DFT results

Ba2CoAgC (P4/mmm), P = 6 GPa
functional: HSE12s+SOC
calculated band gap Eg: 0.00 eV

ordered Mg0.5Zn1.5Pt (P6/mmm)
functional: PBEsol
remark: without LO-TO splitting
highest Γ-point phonon frequency: 292 cm⁻¹